Calculated properties

- CaPtGa2 (space group Cmcm), (001) surface, 3.5 Å film: PET-OMAD-S (machine-learned potential) surface energy 1.16 J/m^2
- (110) Sr$_2$MgSb$_2$ surface (space group Cmc2$_1$, no. 36), film thickness 9.2 Å: HSE06 EA 2.14 eV
- HfCo2P2 (space group P-3m1): PBEsol lowest zone-center optical phonon frequency (negative if imaginary) 148.4 cm-1
- Sn3S4Se2 (space group C2/m): GLLB-SC (remark: doubtful) m$_e$* 0.43 m0
- Sc$_3$InS (space group Pm$\bar{3}$m, no. 221), neutral antisite In on the S sublattice, supercell size: 40 atoms, reference: pure elements: MACE-MPA-0 (machine-learned potential) formation enthalpy 7.22 eV
- Sc3Rh (space group Pnma), (010) surface, 8.4 Å film: vdW-DF2 (remark: doubtful: it includes the strain energy of another functional's geometry) surface energy 1.26 J/m^2
- (100) Zn$_5$Se$_2$Te$_3$ surface (space group Imm2, no. 44), film thickness 8.3 Å: LDA IP 5.58 eV
- CoPt$_4$ (space group I4/mmm, no. 139), Cu-for-Co substitution, on 1 of 5 sublattice sites: r2SCAN mean density of states in a window of roughly ±0.4 eV centred on E$_F$ 1.067 states/eV per atom, spin polarization around the Fermi energy -20.97 %, net μ$_{spin}$ per cell 14.08 μB, maximum spin magnetic moment on a single atom 2.249 μB
- TiCr$_2$ (space group Fd$\bar{3}$m, no. 227), Sb-for-Ti substitution, 12.5% Sb-doped: r2SCAN lattice constant a 6.836 Å, avg. dopant–NN distance (16 neighbors) 2.882 Å, relative change in volume per atom 0.582 %
- Ti8C3N2 (space group C2/m): r2SCAN V/N 12.0 Å³/atom
- (11$\bar{2}$0) Rh$_2$Zn$_4$GeSi surface (space group P$\bar{6}$m2, no. 187), film thickness 10.2 Å: r2SCAN (remark: doubtful: the cells may differ in a second way, such as a distortion that only some of them made, so their differences needn't come from the stated change) mean density of states in a window of roughly ±0.2 eV centred on E$_F$ 0.319 states/eV per atom
- Mo$_3$RuN$_4$ (space group P$\bar{6}$m2, no. 187): r2SCAN lattice constant a 2.856 Å, lattice parameter c 22.55 Å